Ti2Co5NiAl4 (space group I4/mmm) by AM05 => near-Fermi-level density of states (DOS, window half-width ≈ 0.4 eV) 0.689 states/eV per atom
AuCd₂In₂Ru (space group P4/mmm) by r2SCAN+SOC (remark: doubtful) => near-Fermi-level density of states (DOS, window half-width ≈ 0.4 eV) 0.503 states/eV per atom
Ti2SnPtS8 (space group P2/m) by DFT-LDA => near-Fermi-level density of states (DOS, window half-width ≈ 0.4 eV) 0.272 states/eV per atom
Mn2Co2Al7 (space group C2/m), +2% biaxial strain in the (001) plane by mBEEF => near-Fermi-level density of states (DOS, window half-width ≈ 0.4 eV) 0.388 states/eV per atom, spin polarisation in the vicinity of the Fermi level -23.51 %, maximum site-projected spin moment 2.747 Bohr magnetons
C₇Si₂Sn₇ (space group P3m1) by r2SCAN-L => near-Fermi-level density of states (DOS, window half-width ≈ 0.4 eV) 0.230 states/eV per atom
NbS₈Sn₂Ti (space group P2/m) by BEEF-vdW => near-Fermi-level density of states (DOS, window half-width ≈ 0.4 eV) 0.323 states/eV per atom
Ni₈Sn₃ (space group C2/m) by DFT (PBEsol) => near-Fermi-level density of states (DOS, window half-width ≈ 0.4 eV) 0.918 states/eV per atom, Hill shear modulus 58.12 GPa, modulus of elasticity (Hill average) 157.6 GPa, Voigt-Reuss-Hill Poisson ratio ν_VRH 0.355, longitudinal sound velocity vl (polycrystalline) 5.145 km s⁻¹, polycrystalline transverse sound velocity 2.437 km s⁻¹
Ba₂Fe₁₃O₂₂ (space group Cmce) by AM05 => near-Fermi-level density of states (DOS, window half-width ≈ 0.4 eV) 0.936 states/eV per atom, spin polarisation in the vicinity of the Fermi level -25.40 %, maximum site-projected spin moment 3.369 Bohr magnetons
S₅Sn₄Te₃ (space group P3m1) by PBEsol+D3(BJ) => near-Fermi-level density of states (DOS, window half-width ≈ 0.4 eV) 0.283 states/eV per atom
Cu₂SiTe₄Zn (space group Aem2) by r2SCAN meta-GGA => near-Fermi-level density of states (DOS, window half-width ≈ 0.4 eV) 0.185 states/eV per atom
Ba₅La₂SrZn₈ (space group I4/mmm) by HSE12 (remark: doubtful) => near-Fermi-level density of states (DOS, window half-width ≈ 0.4 eV) 0.684 states/eV per atom
C₁₂H₁₂Cl₄AgN₂ (space group P1̄) by r2SCAN meta-GGA (remark: doubtful: a missing or small moment may come from starting with too little spin, or none) => near-Fermi-level density of states (DOS, window half-width ≈ 0.4 eV) 0.082 states/eV per atom